Simulation summary

| Crystal | Space group | Case | Functional | Remark | ⁶⁹Ga A-tensor eigenvalue of least magnitude [MHz] | ⁶⁹Ga principal hyperfine coupling constant (second largest in magnitude) [MHz] | ⁶⁹Ga A-tensor eigenvalue of largest magnitude [MHz] |
|---|---|---|---|---|---|---|---|
| alpha-GaN | - | missing gallium atom ($\mathrm{v_{Ga}}$), charge 0, spin 3/2, about C3v symmetry, nucleus: Ga with 4 N at 1.95 to 1.96 Å, 3.56 Å from the atom with the most spin, mean of 3 alike | HSE06 | the isotropic part lacks core polarization | -2.04 | -2.49 | -2.59 |
| monoclinic InGaZnO$_{4}$ | P2/m, no. 10 | vacancy–hafnium defect pair ($\mathrm{v_{Zn}}$–$\mathrm{Hf_{In}}$), Ga and Zn ordered in rows, charge 0, spin 1/2, on the In site with 6 O at a mean 2.19 Å, about C1 symmetry, nucleus: Ga with 5 O at 1.87 to 2.18 Å, 1.89 Å from the atom with the most spin | HSE06 | this charge is never the stable one; the isotropic part lacks core polarization | -96.2 | -97.9 | -100 |
| β-Ga$_{2}$O$_{3}$ | - | native oxygen interstitial ($\mathrm{O_{i}}$), charge +1, spin 1/2, about C1 symmetry, nucleus: Ga with 6 O at 1.92 to 2.06 Å, 2.94 Å from the atom with the most spin | HSE06 | the isotropic part lacks core polarization | -19.0 | -19.2 | -19.4 |